Calculated properties

Compound & Symmetry & Case & Method & Remark & Result & measured \\
\hline
intermetallic Sc$_3$Co$_6$CdIn$_2$ & C2/m, #12 & - & DFT-r2SCAN & - & average DOS within approximately ±0.4 eV of the Fermi level 0.653 states/eV per atom; maximum phonon frequency at Γ (simulation cell) 265.7 cm^-1; enthalpy of mixing ΔH$_{mix}$ from the P4/mmm end members ScCo$_2$In and ScCo$_2$Cd 18.25 meV atom⁻¹ & - \\
ZnPSeS$_2$ & P$\bar{1}$, #2 & - & rVV10 & - & bulk modulus 33 GPa & - \\
CsK2Br3 & Immm & at 4 GPa & G0W0+BSE & - & 589 nm refractive index with excitonic contributions included 1.745 & - \\
CdI2-type NiO$_2$ & - & -0.8% axial strain in the [1$\bar{1}$00] direction & r2SCAN+D3(BJ) & - & wavenumber of the lowest-lying optical phonon at the Brillouin zone centre (negative if imaginary) 532.0 cm^-1 & - \\
intermetallic RuNi & P4/nmm, #129 & - & DFT (LDA) & - & average volume per atom 11.7 Å³/atom & - \\
SrCaO2 & I41/amd & -3% uniaxial strain along [110] & rigid-ion Morse (force field) & - & strain energy per atom 4.698 meV atom⁻¹; σ (uniaxial, tension positive) -3.264 GPa & - \\
NaInH4 & Cmcm & - & DD-RSH-CAM & - & calculated energy band gap 6.81 eV & - \\
intermetallic Ti$_3$W$_2$Zn & Cmmm, #65 & - & DFT-r2SCAN & - & EPC constant λ 0.695; electronic mean free path at room temperature 3.237 nm & - \\
LiBSe$_2$ & I$\bar{4}$2d, #122 & P = 3 GPa & r2SCAN0 & - & calculated energy band gap 3.53 eV & - \\
magnesium yttrium oxide (MgY$_3$O) & Pm$\bar{3}$m, #221 & - & rev-vdW-DF2 & - & average volume per atom 22.2 Å³/atom & - \\
intermetallic NiSn & P6$_3$/mmc, #194 & - & DFT-r2SCAN & - & mass per unit volume 8.665 g/cm^3; avg. NN distance r$_{NN}$ 2.563 angstrom; unit-cell edge length a 3.946 angstrom; unit cell dimension c 5.044 angstrom; average distance from the Ni site to its 8 nearest neighbors 2.583 angstrom & a = 4.048, c = 5.123 Å (NiAs type, 298 K) \\
CuSiAsO & R3m, #160 & - & DFT-HSE06 & - & average volume per atom 16.4 Å³/atom & - \\
niobium titanium germanide (NbTi$_3$Ge$_2$) & I4mm, #107 & - & DFT-HSE06 & without LO-TO splitting & ω$_{max}$(Γ) 385 cm^-1 & - \\
Ba$_3$GeS$_5$ & P$\bar{4}$3m, #215 & - & DFT-PBEsol & - & static dielectric constant κ 10.2 & - \\
MgFeF6 & R-3 & +0.8% biaxial strain in the (0001) plane & DFT-r2SCAN & doubtful: two programs disagree under PBEsol & total magnetic moment per atom 0.50 Bohr magnetons per atom & - \\
In$_2$AlNSb$_2$ & I$\bar{4}$m2, #119 & - & rSCAN & - & average DOS within approximately ±0.2 eV of the Fermi level 0.192 states/eV per atom & - \\
molybdenum nitride (Mo$_3$N$_2$) & R$\bar{3}$m, #166 & - & DFT (LDA) & - & average DOS within approximately ±0.2 eV of the Fermi level 0.542 states/eV per atom & - \\
CuIn2AsTe2 & I-4m2 & - & vdW-DF2 & - & wavenumber of the lowest-lying optical phonon at the Brillouin zone centre (negative if imaginary) 36.07 cm^-1 & - \\
titanium zinc aluminum nitride (Ti$_4$ZnAlN$_2$) & P$\bar{6}$m2, #187 & - & r2SCAN+D3(BJ)-ATM+SOC & - & average volume per atom 12.9 Å³/atom & - \\
intermetallic Co$_3$NiCu$_2$Sn$_2$ & Fmmm, #69 & - & DFT-r2SCAN & doubtful: it relaxed to a cell whose proportions differ from the given one's by over 8% & average DOS within approximately ±0.4 eV of the Fermi level 0.583 states/eV per atom; spin polarization near E$_F$ -28.25 %; maximum phonon frequency at Γ (simulation cell) 267.5 cm^-1; highest spin moment of any atom 1.612 μB; enthalpy of mixing ΔH$_{mix}$ from the P4/mmm end members Ni$_2$CuSn and Co$_2$CuSn 15.54 meV atom⁻¹ & - \\
cadmium gallium bismuth oxide (Cd$_2$GaBiO$_6$) & R3, #146 & - & PBE0+SOC & - & single-crystal elastic constant C33 200.0 GPa; single-crystal elastic constant C44 61.47 GPa; ν$_{VRH}$ 0.315; polycrystalline longitudinal sound velocity 5.498 km s⁻¹; speed of sound (shear waves, polycrystal) 2.856 km s⁻¹; Debye temperature derived from elastic moduli 414.5 K & - \\
ordered GeS$_{0.5}$Te$_{0.5}$ & Cm, #8 & -0.5% equibiaxial strain in (001) & DFT-HSE06 & - & calculated energy band gap 0.94 eV & - \\
ordered AgIn$_{0.5}$Al$_{0.5}$SSe & C2, #5 & - & DFT-PBEsol & - & bulk modulus 62 GPa & - \\
Hf$_3$NbCN$_3$ & Pm$\bar{3}$m, #221 & - & AM05 & - & E$_{form}$ -1.63 eV atom⁻¹ & - \\